According to PBE, the (110) surface of zinc-blende HfC (space group F-43m) (7.1 Å film) has an ionisation energy of 3.35 eV.